Sr3SSe2 in P-3m1, (11-20) surface, 8.7 Å film; HSE06; computed minimum vertical band gap 2.849 eV
ScTaO4 in #10, ultrathin sheet, 1L; PBEsol (remark: doubtful: it includes the strain energy of another functional's geometry); formation energy per atom -3.09 eV atom⁻¹
Sc6O5 in C2/m, (010) surface, 9.4 Å film; mTASK; near-Fermi-level density of states (DOS, window half-width ≈ 0.2 eV) 0.513 states/eV per atom
Sr3NiPbO6 in #167; HSEsol; computed maximum gap around the Fermi energy 2.077 eV; computed gap between the highest occupied and lowest unoccupied levels 2.077 eV; maximum local spin moment 1.693 Bohr magnetons
Hf3Sn5B4N4 in #8; PET-OMat-S (machine-learned potential) (remark: doubtful: it relaxed to a cell whose proportions differ from the given one's by over 8%); formation energy per atom -0.18 eV atom⁻¹
CsFeCl4 in #62, neutral chlorine interstitial, simulation box of 24 atoms; r²SCAN; largest displacement magnitude among host-lattice atoms 1.655 angstrom
ordered Cd0.5Hg0.5S in #33, zinc on the mercury site, 1 out of 8; HSE06; computed maximum gap around the Fermi energy 1.454 eV; computed gap between the highest occupied and lowest unoccupied levels 1.454 eV
La2Au4Al3Si in P-4m2, neutral Au vacancy (site 1 of 3), 30-atom cell; MS-B86bl; near-Fermi-level density of states (DOS, window half-width ≈ 0.4 eV) 0.499 states/eV per atom
LiInSi2O6 clinopyroxene, (001) face, 10.1 Å slab; r2SCAN+D3(BJ); conduction band minimum below the vacuum level 3.91 eV
Pb3O4 in #135, chromium on the lead site (6-fold site), 1 out of 12; PBEsol; substitution energy -2.44 eV
Pt5PbSi in #123, bismuth on the silicon site, 1 out of 4; PBEsol; near-Fermi-level density of states (DOS, window half-width ≈ 0.4 eV) 0.262 states/eV per atom
Ta2GaC MAX phase in #194, silver on the gallium site, 1 out of 8; BEEF-vdW; near-Fermi-level density of states (DOS, window half-width ≈ 0.4 eV) 0.363 states/eV per atom